amorphous In-Zn oxide (In:Zn = 5:1), In atom (bonded to 5 O; 3.85 Å from the defect) at an O vacancy (charge +2; the missing O was bonded to 1 In and 2 Zn; nearest metals In at 2.2 Å, Zn at 2.3 Å, Zn at 2.5 Å, In at 3.2 Å and In at 3.7 Å)
functional: LAK on r2SCAN geometries
remark: such values missed their lab check, which had only other elements; a learned potential made the glass
QCC C_Q for In-115: 199 MHz

amorphous In-Ga oxide (In:Ga = 2:1), In atom (bonded to 6 O; 3.42 Å from the defect) at interstitial H (charge -1; as a hydroxyl; nearest metals In at 2.5 Å, Ga at 2.6 Å, In at 2.6 Å, In at 2.7 Å and In at 3.3 Å)
functional: LAK on r2SCAN geometries
remark: such values missed their lab check, which had only other elements; a learned potential made the glass; metals trap two of the electrons, and in HSE06 such forms are almost never as stable as charge +1
QCC C_Q for In-115: -147 MHz

amorphous oxide of In and Zn in the atomic ratio 2:1, In atom (with a share of the trapped electrons; neighbours O at 2.10, 2.10 and 2.34 Å; H at 2.39 Å; nearest metal In at 2.78 Å; 1.41 Å from the defect) at an O vacancy holding one H (charge -1; as H on metal; the missing O was bonded to 2 In and 1 Zn; nearest metals In at 1.4 Å, In at 2.0 Å, Zn at 3.1 Å, Zn at 3.2 Å and In at 3.7 Å)
functional: r²SCAN
remark: such values missed their lab check, which had only other elements; a learned potential made the glass; metals trap two of the electrons, and in HSE06 such forms are almost never as stable as charge +1; includes a lasting rearrangement of the glass
QCC C_Q for In-115: 320 MHz
quadrupolar asymmetry parameter ηQ: 0.75

amorphous mixed oxide of indium, gallium and zinc in the atomic proportions 3:2:1, In atom (bonded to 5 O; to 6 O without the defect; 3.60 Å from the defect) at interstitial H (charge -1; as a hydroxyl; nearest metals Ga at 2.4 Å, Ga at 2.5 Å, In at 2.6 Å, In at 2.9 Å and Ga at 3.3 Å)
functional: LAK on r2SCAN geometries
remark: such values missed their lab check, which had only other elements; a learned potential made the glass; metals trap two of the electrons, and in HSE06 such forms are almost never as stable as charge +1
QCC C_Q for In-115: -162 MHz

amorphous oxide of In and Ga in the atomic ratio 1:2, In atom (bonded to 5 O at 2.06 to 2.22 Å), quenched sample no. 5, free of defects
functional: r²SCAN
remark: such values missed their lab check, which had only other elements; a learned potential made the glass; the sign means little, as η is near 1
QCC C_Q for In-115: -134 MHz
quadrupolar asymmetry parameter ηQ: 0.94